Simulation summary

Task: estimate the r2SCAN on HSE06 geometries result for a strontium–sulfur defect pair (Sr_Hf–S_O) in monoclinic HfO2 [P2_1/c] (charge -1, spin 1/2, on the O site with 3 Hf at a mean 2.08 Å, about C1 symmetry, nucleus: O with 3 Hf at 2.07 to 2.20 Å and 1 Sr at 2.42 Å, 3.02 Å from the atom with the most spin) (remark: this charge is never the stable one; in a test radical the isotropic part was over 25% off the all-electron value).
Answer: isotropic part of the ¹⁷O hyperfine tensor -10.3 MHz and ¹⁷O anisotropic hfi parameter (A∥ − a)/2 -4.53 MHz

Task: estimate the r2SCAN ΔSCF on HSE06 geometries result for an O atom (bonded to 3 Al at 1.79 to 1.85 Å; 2.3 Å from the defect's centre; 2.7 Å into the amorphous Al2O3 from the interface) at an O vacancy (charge +2; 2.8 Å into the amorphous Al2O3 from the interface) in a stack of Si(001)–Al2O3 interface (remark: atoms' shifts narrowly missed their lab check; one small model of the interface; includes a wider rearrangement of the stack).
Answer: ΔBE (O 1s, same atom, with defect minus without) 1.67 eV

Q: What does a mean-field microkinetic model on RPBE//rev-vdW-DF2 (worse than guessing on published processes) give for Pt grown on Pt(111) by thermal CpPtMe3/O3 ALD (doses: 10 Pa for 2 s then 100 Pa for 10 s, with 5 s purges) (remark: this model missed its lab check; the precursor already loosens a ligand as it lands; the model has no sink for the precursor's carbon, so any that stays limits growth; saturation is unsure, as dense layers rebuild the surface; etching; that may be false, as this functional puts deposition too far uphill; etching may be this functional's error)?
A: The net growth per cycle (GPC) of Pt at 400 °C is -6.2e+06 atoms/nm².

Task: estimate the LAK on r2SCAN geometries result for an O atom (bonded to 2 In and 2 Zn; 2.75 Å from the defect) at interstitial H (charge -1; as H on metal; nearest metals Zn at 1.6 Å, In at 1.8 Å, Zn at 2.3 Å, Zn at 3.3 Å and In at 3.4 Å) in In-Zn-O in the amorphous phase (In:Zn at. ratio 1:2) (remark: such values missed their lab check; a learned potential made the glass; usually not the lowest form at this charge).
Answer: ¹⁷O C_Q -3.67 MHz

Task: estimate the rev-vdW-DF2 result for CH3I adsorbed on Si-terminated ZrSi2(021) (axes c < a < b).
Answer: ΔZPE of adsorption 0.01 eV, adsorbate net charge from Bader charge analysis -0.07 e, ΔΦ_ads at an area of 0.92 nm² per adsorbate -0.64 eV and maximum harmonic vibrational wavenumber of the adsorbate 3100 cm-1

Q: What does ωB97M-V on a saddle from the learned potential OrbMol-v2 give for the gas-phase ligand exchange Ir(EtCp)(cod) + AlCl3 → Ir(cod)Cl + Al(EtCp)Cl2 (cod: 1,5-cyclooctadiene) (remark: not checked against measurements; DFT didn't confirm this saddle)?
A: The transition-state energy without ZPE or thermal corrections vs. the free reactants (singlet route, step 1 of 2) is 19.0 kJ/mol.

Task: estimate the rev-vdW-DF2 result for PH3 on clean Ni(100) (not dissociated, surface concentration 1.04E14 cm-2) (remark: at best metastable, as a reacted form is lower in r2SCAN+rVV10).
Answer: d_min(P_ads-Ni_surf) 2.12 angstrom

Task: estimate the rev-vdW-DF2 result for an ordered monolayer of C6H6O (R-OH → RO* + H*, R = phenyl, H* on a surface anion) on uncovered (110) surface of GeO2 with the rutile structure (packing density 2.8 molecules/nm², 1 per supercell) (remark: not checked against measurements; sensitive to the slab's thickness).
Answer: monolayer formation energy per molecule from the uncoated substrate and the vapor (negative values favorable) -1.73 eV and grafting energy per unit area from the vapour onto the ungrafted surface (negative = favourable) -4.8 eV/nm²

Task: estimate the HSE06 result for an N vacancy near the interface of Al0.5Ga0.5N strained in-plane to the GaN(0001) lattice (Al0.5Ga0.5N side of interface 1, which is the Ga-polar (0001) face of GaN, 6.0 Å in, 2 Al + 2 Ga nearest neighbours) (remark: one site in one model; this method missed its lab check).
Answer: 69Ga isotropic hyperfine interaction at the main spin-bearing atom, charge state +2 119.1 MHz

Q: What does PBEsol on HSE06 geometries give for a hydrogen–tantalum defect pair (H_i–Ta_Zr) in monoclinic ZrO2 (charge +1, spin 1/2, about C1 symmetry, nucleus: O with 1 Ta at 2.15 Å and 3 Zr at 2.18 to 2.28 Å, 2.15 Å from the atom with the most spin) (remark: this charge is never the stable one)?
A: The isotropic part of the ¹⁷O hyperfine tensor is -0.61 MHz, the ¹⁷O anisotropic hfi parameter (A∥ − a)/2 is -3.03 MHz, the ¹⁷O NQCC is 1.10 MHz and the site spin magnetisation (Voronoi-cell integration) is 0.028 electrons.

Task: estimate the LDA result for a SnSSe (S-Sn-Se from the bottom) on ZrSe2 bilayer in AbC BcA stacking (stacking notation starts at the bottom, capitals mark anions, common in-plane lattice imposed on the layers) (remark: not checked against measurements; rough, as the gap is nearly or fully closed).
Answer: theoretical E_gap 0.06 eV

Q: What does scalar-relativistic r2SCAN give for a single gas-phase pair of neutral Re and Ir atoms (lab energies for Re on stationary Ir, classical scattering off the repulsive wall of the lowest electronic state found) (remark: not checked against measurements)?
A: The S_n(E = 197 eV) is 508 eV Å², the S_n(E = 591 eV) is 1060 eV Å², the S_n(E = 1969 eV) is 2160 eV Å² and the S_n(E = 5906 eV) is 3830 eV Å².

Task: estimate the LC-ωPBE-D3(BJ)/SMD//B3LYP-D4 result for the aq. reaction producing HCl + SiH2(OH)(OPH2) from HOCl + SiH2(OH)(PH2) (in pure water, 1 M undissociated molecules, continuum solvation only) (remark: checked against only a few measurements).
Answer: ΔG at 25 °C -309.0 kJ/mol

Q: What does RPBE//r2SCAN+rVV10 give for the removal of one surface atom as WI(g) on W(110) slab, initially bare, with I surface coverage of 7.1 atoms per square nanometre (surface area of 0.85 nm² per cell) (remark: not checked against measurements; an upper bound)?
A: The removal energy at the easiest site found, with any ligands taken from the surface is 7.72 eV.

Q: What does a mean-field microkinetic model on optB88-vdW//rev-vdW-DF2 (worse than guessing on published processes) give for sequential thermal exposure of Ni/Si-terminated NiSi(010) (axes b < a < c) to Ni(allyl)Cp and then Si2H6 for NiSi ALD (doses: 10 Pa for 2 s then 100 Pa for 10 s, with 5 s purges) (remark: this model missed its lab check; growth from the precursor alone may be false; the precursor already loosens a ligand as it lands; the model has no sink for the precursor's carbon, so any that stays limits growth; saturation is unsure, as dense layers rebuild the surface; self-limited growth, off the film's composition, with solid SiC favoured; not yet steady)?
A: The net growth per cycle (GPC) of Ni at 100 °C is 5.4 atoms/nm² and the net growth per cycle (GPC) of Si at 100 °C is 9.9 atoms/nm².

Task: estimate the RPBE on r2SCAN+rVV10 geometries result for a short-circuited Ru(0001)/wurtzite AlN(0001)/Ru(0001) capacitor (8 cation planes thick, hcp Ru strained to fit the film, abrupt single-domain model, with 2/3 N added for each outermost cation at its top interface, polarized toward the top interface) (remark: not checked against measurements; includes any change in the interface's reconstruction).
Answer: formation energy with respect to the stoichiometric interface and N2 at 0 K, without corrections -0.24 eV per N added

Task: estimate the PBEsol + non-self-consistent spin-orbit coupling on rescaled r2SCAN geometries result for a freestanding (112) thin film (t = 0.2 nm) of Pt2Si [I4/mmm] (1 monolayer, 300 K, transport along [11-1]) (remark: not checked against measurements).
Answer: ballistic conductance normalised to width 2.66 G₀/nm, ballistic electrical conductance divided by cross-section area 1.02 ×10¹⁵ S/m², ballistic G/A as a fraction of the bulk value 1.34 and conductivity relative to bulk at the same constant relaxation time 1.03

Task: estimate the PBEsol result for the N adatom on the (111) surface of Co [Fm-3m] (N in an hcp site at the close-packed B-type step (triangular microfacet) of unreconstructed vicinal (332), coordinated to 1 step-edge Co and 2 terrace Co, terrace width 11.3 Å, one N per 7.3 Å of step).
Answer: μ(N) 0.1 Bohr magnetons

Task: estimate the PBEsol result for the band of the antisymmetric Al-C stretch of CH3 bonded to Al (the lower in wavenumber of 2 such; 2 modes per cell) at the reacting site after the step O-SiMe3* + Al2Me6 → O-Al2Me5* + SiMe4 (earlier: SiMe3(NMe2) binds at O-H and loses NMe2 as HNMe2) on hydroxylated α-Al2O3(0001), with 15.3 bridging OH per nm² (1.4 nm² cell) (remark: not checked against measurements; the product may have lower forms; less sure, as it couples to atoms that were held).
Answer: IR intensity per cell with the field normal to the surface 26 km/mol

Q: What does binary-encounter-Bethe (BEB) theory on G0W0 levels//ωB97X-D3(BJ) give for gaseous AsCl2(OtBu) (name: (tert-butoxy)dichloroarsine) (remark: this method missed its lab check)?
A: The maximum total electron ionization cross section σ_max is 23.5 Å².

Q: What does ωB97X-D3(BJ) give for the transition state of the gas-phase oxidative addition Rh(EtCp) + PH3 → RhH(EtCp)(PH2) (elementary step 2/2, S = 1 spin surface)?
A: The r_P–H (bond cleaved in the reaction) is 1.97 angstrom, the P–H Mayer BO (bond cleaved in the reaction) is 0.32, the r(Rh–P) for the bond made in the reaction is 2.22 angstrom, the Mayer bond order of the Rh–P bond formed in the reaction is 0.97, the r(Rh–H) for the bond made in the reaction is 1.60 angstrom and the Mayer bond order of the Rh–H bond formed in the reaction is 0.64.

Task: estimate the r2SCAN result for pristine fcc Cu (uniaxial extension normal to (551), 0 K, transverse dimensions held constant, no shearing, minimal periodic cell forbids slip, + = tension).
Answer: axial stress at an applied strain of 0% 0.1 GPa, axial stress at an applied strain of 3% 6.3 GPa, axial stress at an applied strain of 6% 11.3 GPa, axial stress at an applied strain of 9% 15.1 GPa, axial stress at an applied strain of 12% 17.9 GPa and axial stress at an applied strain of 15% 19.5 GPa

Q: What does r2SCAN+rVV10//rev-vdW-DF2 give for H transfer from adsorbed CH3CH2OH to the surface, leaving adsorbed CH3CHOH, on Rh(111) already bearing 1.9 MeCp ligands per square nanometer (in-plane cell area 1.57 nm²) (remark: not checked against measurements; the slab's lower magnetic state isn't used)?
A: The energy of reaction with all species adsorbed separately is -0.18 eV.

Q: What does HSE06 give for a gold-on-hafnium substitution in ordered Hf0.5Zr0.5O2 [Pc] (polar orthorhombic phase, Hf and Zr in alternate (001) planes, charge -2, spin 1/2, about C1 symmetry, nucleus: O with 1 Zr at 2.07 Å, 1 Hf at 2.08 Å and 1 Au at 2.09 Å, 2.09 Å from the atom with the most spin)?
A: The l = 1 component of the spin population in the atom's PAW sphere is 0.086 electrons.